Calculated properties

| compound | space group | system | method | remark | result |
|---|---|---|---|---|---|
| tetragonal Ti₈W | #139 | on the lattice of V8W | PET-OMAD-S (machine-learned potential) | - | elastic tensor component C11 -637.8 GPa; elastic tensor component C12 1091 GPa; elastic tensor component C13 214.1 GPa; elastic tensor component C33 244.2 GPa; elastic tensor component C44 23.58 GPa |
| cubic NbInF₃ | #221 | - | PET-MAD-S 1.6 (machine-learned potential) | doubtful: the cell is unstable against strain in DFT | elastic tensor component C11 104.9 GPa; elastic tensor component C12 39.14 GPa; elastic tensor component C44 -16.34 GPa |
| InGa3N3As | R3m | - | GFN1-xTB (tight binding) | doubtful: it relaxed to a cell whose proportions differ from the given one's by over 8% | elastic tensor component C11 114.5 GPa; elastic tensor component C12 81.13 GPa; elastic tensor component C13 49.87 GPa; elastic tensor component C33 180.1 GPa; elastic tensor component C44 -52.98 GPa |
| Sc4Fe | I4/m | - | PET-OMat-S (machine-learned potential) | - | elastic tensor component C11 70.77 GPa; elastic tensor component C12 51.34 GPa; elastic tensor component C13 38.74 GPa; elastic tensor component C33 124.8 GPa; elastic tensor component C44 24.02 GPa |
| MgB6 | Pm-3m | - | PET-OMat-S (machine-learned potential) | doubtful: the cell is unstable against strain in DFT | elastic tensor component C11 424.5 GPa; elastic tensor component C12 20.07 GPa; elastic tensor component C44 -27.55 GPa |
| Rh2CoAs | I4/mmm | - | GGA-PBEsol | doubtful: the cell is unstable against strain in DFT | elastic tensor component C11 209.5 GPa; elastic tensor component C12 275.8 GPa; elastic tensor component C13 187.3 GPa; elastic tensor component C33 321.9 GPa; elastic tensor component C44 90.83 GPa |
| hexagonal Pd₂Al₃ | #194 | - | r2SCAN meta-GGA | doubtful: the cell is unstable against strain in DFT | elastic tensor component C11 96.64 GPa; elastic tensor component C12 132.9 GPa; elastic tensor component C13 111.8 GPa; elastic tensor component C33 165.7 GPa; elastic tensor component C44 59.32 GPa |
| cubic Ru₁₃Sn₃ | #221 | - | PET-OMat-S (machine-learned potential) | - | elastic tensor component C11 139.3 GPa; elastic tensor component C12 254.9 GPa; elastic tensor component C44 111.4 GPa |
| tetragonal Pt₅CuAl₄ | #123 | - | BEEF-vdW | doubtful: the cell is unstable against strain in DFT | elastic tensor component C11 178.2 GPa; elastic tensor component C12 204.7 GPa; elastic tensor component C13 122.7 GPa; elastic tensor component C33 323.2 GPa; elastic tensor component C44 69.78 GPa |
| tetragonal Sr₂Zn₃Ga₄Sn | #115 | - | PET-MAD-S 1.6 (machine-learned potential) | - | elastic tensor component C11 88.13 GPa; elastic tensor component C12 27.06 GPa; elastic tensor component C13 37.55 GPa; elastic tensor component C33 94.57 GPa; elastic tensor component C44 -21.82 GPa |
| trigonal Ti₅Mo | #164 | - | GGA-PBEsol | doubtful: the cell is unstable against strain in DFT | elastic tensor component C11 121.7 GPa; elastic tensor component C12 171.1 GPa; elastic tensor component C13 111.4 GPa; elastic tensor component C33 191.6 GPa; elastic tensor component C44 19.52 GPa |
| Ti2MoPd | P4/mmm | - | GGA-PBEsol | doubtful: the k-mesh, or the interpolation on it, may be too coarse | elastic tensor component C11 268.0 GPa; elastic tensor component C12 157.1 GPa |
| D022 ZrAl3 | I4/mmm | - | EAM (force field) | - | elastic tensor component C11 68.88 GPa; elastic tensor component C12 81.30 GPa; elastic tensor component C13 61.46 GPa; elastic tensor component C33 72.55 GPa; elastic tensor component C44 8.17 GPa |
| tetragonal KIn₃Sb₂Te₂ | #115 | - | GGA-PBEsol | doubtful: the cell is unstable against strain in DFT | elastic tensor component C11 50.89 GPa; elastic tensor component C12 11.24 GPa; elastic tensor component C13 21.84 GPa; elastic tensor component C33 46.87 GPa; elastic tensor component C44 -12.78 GPa |
| Cu2Al3 | I4/mmm | - | MACE-MPA-0 (machine-learned potential) | - | elastic tensor component C11 131.7 GPa; elastic tensor component C12 91.23 GPa; elastic tensor component C13 83.16 GPa; elastic tensor component C33 118.9 GPa; elastic tensor component C44 -10.45 GPa |
| Ca2I3Br | P-3m1 | - | PET-MAD-S 1.6 (machine-learned potential) | - | elastic tensor component C11 -22.19 GPa; elastic tensor component C12 103.8 GPa; elastic tensor component C13 10.03 GPa; elastic tensor component C33 28.67 GPa; elastic tensor component C44 5.23 GPa |
| MgCdSnPbS4 | I-4 | - | PET-OMat-S (machine-learned potential) | - | elastic tensor component C11 46.25 GPa; elastic tensor component C12 37.77 GPa; elastic tensor component C13 40.14 GPa; elastic tensor component C33 54.24 GPa; elastic tensor component C44 -27.01 GPa |
| cubic TiCoCuNi | #216 | - | EAM (force field) | doubtful: the cell is unstable against strain in DFT | elastic tensor component C11 123.4 GPa; elastic tensor component C12 129.7 GPa; elastic tensor component C44 83.87 GPa |
| CsOsF6 | R-3m | - | SevenNet-0 (machine-learned potential) | - | elastic tensor component C11 26.31 GPa; elastic tensor component C12 13.33 GPa; elastic tensor component C13 4.10 GPa; elastic tensor component C33 19.45 GPa; elastic tensor component C44 -4.10 GPa |
| tetragonal TaAg₃ | #139 | on the lattice of TaPd3 | PET-OMAD-S (machine-learned potential) | - | elastic tensor component C11 290.6 GPa; elastic tensor component C12 291.0 GPa; elastic tensor component C13 228.8 GPa; elastic tensor component C33 273.1 GPa; elastic tensor component C44 89.43 GPa |
| tetragonal NbRu₄Mo₅ | #123 | - | PET-OMat-S (machine-learned potential) | - | elastic tensor component C11 193.3 GPa; elastic tensor component C12 350.4 GPa; elastic tensor component C13 183.3 GPa; elastic tensor component C33 350.5 GPa; elastic tensor component C44 83.44 GPa |
| tetragonal Co₃Mo₂Al | #123 | on the lattice of Ti3Mo2Al | MACE-MPA-0 (machine-learned potential) | - | elastic tensor component C11 17.59 GPa; elastic tensor component C12 45.22 GPa; elastic tensor component C13 22.96 GPa; elastic tensor component C33 53.31 GPa; elastic tensor component C44 13.79 GPa |
| tetragonal WCu₄ | #87 | on the lattice of WNi4 | PET-OMat-S (machine-learned potential) | - | elastic tensor component C11 308.6 GPa; elastic tensor component C12 214.7 GPa; elastic tensor component C13 288.1 GPa; elastic tensor component C33 256.1 GPa; elastic tensor component C44 97.89 GPa |
| cubic Fe₂MnNi | #225 | - | SevenNet-l3i5 (machine-learned potential) | - | elastic tensor component C11 147.6 GPa; elastic tensor component C12 172.4 GPa; elastic tensor component C44 149.1 GPa |
| trigonal Tl₆OSe₂ | #164 | - | MACE-MPA-0 (machine-learned potential) | - | elastic tensor component C11 33.52 GPa; elastic tensor component C12 17.01 GPa; elastic tensor component C13 5.44 GPa; elastic tensor component C33 10.61 GPa; elastic tensor component C44 0.29 GPa |
| rhombohedral ZrSnSi₄CGe₅ | #146 | - | MACE-MPA-0 (machine-learned potential) | doubtful: it relaxed to a cell whose proportions differ from the given one's by over 8% | elastic tensor component C11 -0.17 GPa; elastic tensor component C12 78.97 GPa; elastic tensor component C13 41.29 GPa; elastic tensor component C33 91.69 GPa; elastic tensor component C44 -20.73 GPa |
| tetragonal Fe₃CoPdNi | #99 | - | PET-OMat-S (machine-learned potential) | - | elastic tensor component C11 132.2 GPa; elastic tensor component C12 181.1 GPa; elastic tensor component C13 120.7 GPa; elastic tensor component C33 215.6 GPa; elastic tensor component C44 88.70 GPa |
| W3Se4 | P63/m | on the lattice of Nb3Se4 | r2SCAN meta-GGA | - | elastic tensor component C11 42.75 GPa; elastic tensor component C12 50.08 GPa; elastic tensor component C13 27.89 GPa; elastic tensor component C33 91.44 GPa; elastic tensor component C44 41.22 GPa |